Calculated properties

Calculations on TaIrAl in P-62m with vdW-DF-cx (remark: doubtful: it includes the strain energy of another functional's geometry) yield an energy of formation of -0.7 eV per atom.
With HSE06, we obtain for CdCa<sub>4</sub>As in P4/mmm, No. 123 a calculated band gap of 0.0 eV.
Calculations on AlGaPAs in R3m, No. 160 (-3% uniaxial deformation along [0001]) with r2SCAN yield an energy relative to the unstrained cell of 9.683 meV/atom and a uniaxial stress, positive in tension of -4.737 GPa.
Calculations on Pd<sub>2</sub>YGe<sub>2</sub> in I4/mmm, No. 139 (+0.5% uniaxial deformation along [100]) with HSE06 yield a lowest optical phonon at the zone centre (negative if imaginary) of 79.02 cm⁻¹.
With PBEsol, we obtain for ordered Mg<sub>0.5</sub>Cd<sub>0.5</sub>S in P3m1, No. 156 (-1% uniaxial deformation along [1-100]) a volume of 24 Å³ per atom.
Measurements on ZnSe0.5Te0.5 (alloy, F-43m) find a band gap of 2.12 eV. With SCAN0, we obtain for ordered ZnSe<sub>0.5</sub>Te<sub>0.5</sub> in Pmc2<sub>1</sub>, No. 26 a calculated band gap of 3.1 eV.
Calculations on WPd2 in Immm with OFR2 yield an energy of formation of -0.1 eV per atom.
Calculations on GaScMg<sub>3</sub>O<sub>6</sub> in R3m, No. 160 with r2SCAN+D3(BJ)-ATM yield a volume of 11 Å³ per atom.